DFT results

the gas-phase reaction GeH3Et → GeH2Et + H was studied in a collision-limit estimate on ωB97M(2)//PBE0-D3(BJ) (remark: not checked against measurements), where its log10 of an upper bound on the high-pressure rate constant in s⁻¹ at 200 °C equals -22.6, its log10 of an upper bound on the high-pressure rate constant in s⁻¹ at 300 °C equals -15.7 and its log10 of an upper bound on the high-pressure rate constant in s⁻¹ at 400 °C equals -10.8.
the gas-phase reaction MoCl → Mo + Cl was studied in a collision-limit estimate on CCSD(T)//PBE0-D3(BJ) (remark: not checked against measurements), where its log10 of an upper bound on the high-pressure rate constant in s⁻¹ at 200 °C equals -25.3, its log10 of an upper bound on the high-pressure rate constant in s⁻¹ at 300 °C equals -18.3 and its log10 of an upper bound on the high-pressure rate constant in s⁻¹ at 400 °C equals -13.5.
the gas-phase reaction SiMe2Cl2 → SiMe2Cl + Cl was studied in a collision-limit estimate on ωB97M(2)//PBE0-D3(BJ) (remark: not checked against measurements), where its log10 of an upper bound on the high-pressure rate constant in s⁻¹ at 200 °C equals -35.9, its log10 of an upper bound on the high-pressure rate constant in s⁻¹ at 300 °C equals -26.6 and its log10 of an upper bound on the high-pressure rate constant in s⁻¹ at 400 °C equals -20.1.
Within a collision-limit estimate on CCSD(T)//PBE0-D3(BJ), the gas-phase reaction BH2(vinyl) → BH2 + vinyl (remark: not checked against measurements) is found to have a log10 of an upper bound on the high-pressure rate constant in s⁻¹ at 200 °C of -34.9, a log10 of an upper bound on the high-pressure rate constant in s⁻¹ at 300 °C of -25.6 and a log10 of an upper bound on the high-pressure rate constant in s⁻¹ at 400 °C of -19.0.
the gas-phase reaction SnCl4(py) → SnCl4 + pyridine (py: pyridine) was studied in a collision-limit estimate on ωB97M(2)//PBE0-D3(BJ) (remark: not checked against measurements), where its log10 of an upper bound on the high-pressure rate constant in s⁻¹ at 200 °C equals 10.7, its log10 of an upper bound on the high-pressure rate constant in s⁻¹ at 300 °C equals 12.0 and its log10 of an upper bound on the high-pressure rate constant in s⁻¹ at 400 °C equals 12.8.
the gas-phase reaction Ru(PhEt)(dmbd) → Ru(PhEt) + dmbd (PhEt: ethylbenzene, dmbd: 2,3-dimethylbutadiene) was studied in a collision-limit estimate on CCSD(T)//PBE0-D3(BJ) (remark: not checked against measurements), where its log10 of an upper bound on the high-pressure rate constant in s⁻¹ at 200 °C equals -21.3, its log10 of an upper bound on the high-pressure rate constant in s⁻¹ at 300 °C equals -14.0 and its log10 of an upper bound on the high-pressure rate constant in s⁻¹ at 400 °C equals -8.8.
the gas-phase reaction Mg(thd)2 → Mg(thd) + thd (thd: 2,2,6,6-tetramethyl-3,5-heptanedionato) was studied in a collision-limit estimate on ωB97M-V//PBE0-D3(BJ) (remark: not checked against measurements), where its log10 of an upper bound on the high-pressure rate constant in s⁻¹ at 200 °C equals -37.8, its log10 of an upper bound on the high-pressure rate constant in s⁻¹ at 300 °C equals -27.3 and its log10 of an upper bound on the high-pressure rate constant in s⁻¹ at 400 °C equals -19.9.
the gas-phase reaction Ti(NMe2)3(OEt) → Ti(NMe2)2(OEt) + NMe2 was studied in a collision-limit estimate on r2SCAN-D4//PBE0-D3(BJ) (remark: not checked against measurements), where its log10 of an upper bound on the high-pressure rate constant in s⁻¹ at 200 °C equals -14.8, its log10 of an upper bound on the high-pressure rate constant in s⁻¹ at 300 °C equals -8.7 and its log10 of an upper bound on the high-pressure rate constant in s⁻¹ at 400 °C equals -4.4.
the gas-phase reaction [HfPh4]2 → 2 HfPh4 was studied in a collision-limit estimate on ωB97M-V//PBE0-D3(BJ) (remark: not checked against measurements; at the collision or kT/h limit), where its log10 of an upper bound on the high-pressure rate constant in s⁻¹ at 300 °C equals 13.1.
the gas-phase reaction Si2Cl6 → SiCl3 + SiCl3 was studied in a collision-limit estimate on PBE0-D3(BJ) (remark: not checked against measurements), where its log10 of an upper bound on the high-pressure rate constant in s⁻¹ at 200 °C equals -14.2, its log10 of an upper bound on the high-pressure rate constant in s⁻¹ at 300 °C equals -8.2 and its log10 of an upper bound on the high-pressure rate constant in s⁻¹ at 400 °C equals -4.0.
Within a collision-limit estimate on CCSD(T)//PBE0-D3(BJ), the gas-phase reaction BaEt2 → BaEt + Et (remark: not checked against measurements) is found to have a log10 of an upper bound on the high-pressure rate constant in s⁻¹ at 200 °C of -0.2, a log10 of an upper bound on the high-pressure rate constant in s⁻¹ at 300 °C of 3.2 and a log10 of an upper bound on the high-pressure rate constant in s⁻¹ at 400 °C of 5.6.
Within a collision-limit estimate on ωB97M-V//PBE0-D3(BJ), the gas-phase reaction TiCp2(OiPr)2 → TiCp2(OiPr) + OiPr (remark: not checked against measurements) is found to have a log10 of an upper bound on the high-pressure rate constant in s⁻¹ at 200 °C of -8.1, a log10 of an upper bound on the high-pressure rate constant in s⁻¹ at 300 °C of -3.1 and a log10 of an upper bound on the high-pressure rate constant in s⁻¹ at 400 °C of 0.4.
the gas-phase reaction InMe2(OMe) → InMe(OMe) + Me was studied in a collision-limit estimate on PBE0-D3(BJ) (remark: not checked against measurements), where its log10 of an upper bound on the high-pressure rate constant in s⁻¹ at 200 °C equals -9.1, its log10 of an upper bound on the high-pressure rate constant in s⁻¹ at 300 °C equals -4.3 and its log10 of an upper bound on the high-pressure rate constant in s⁻¹ at 400 °C equals -0.9.
Within a collision-limit estimate on ωB97M-V//PBE0-D3(BJ), the gas-phase reaction CrBr4 → CrBr3 + Br (remark: not checked against measurements; unsure, as CCSD(T) disagrees) is found to have a log10 of an upper bound on the high-pressure rate constant in s⁻¹ at 200 °C of 0.6, a log10 of an upper bound on the high-pressure rate constant in s⁻¹ at 300 °C of 3.5 and a log10 of an upper bound on the high-pressure rate constant in s⁻¹ at 400 °C of 5.6.
Within a collision-limit estimate on CCSD(T)//PBE0-D3(BJ), the gas-phase reaction ZrCl3(NC4H8) → ZrCl3 + NC4H8 (NC4H8: pyrrolidino) (remark: not checked against measurements) is found to have a log10 of an upper bound on the high-pressure rate constant in s⁻¹ at 200 °C of -23.0, a log10 of an upper bound on the high-pressure rate constant in s⁻¹ at 300 °C of -15.7 and a log10 of an upper bound on the high-pressure rate constant in s⁻¹ at 400 °C of -10.5.
the gas-phase reaction MnF2 → MnF + F was studied in a collision-limit estimate on r2SCAN-D4//PBE0-D3(BJ) (remark: not checked against measurements), where its log10 of an upper bound on the high-pressure rate constant in s⁻¹ at 200 °C equals -42.6, its log10 of an upper bound on the high-pressure rate constant in s⁻¹ at 300 °C equals -32.3 and its log10 of an upper bound on the high-pressure rate constant in s⁻¹ at 400 °C equals -25.0.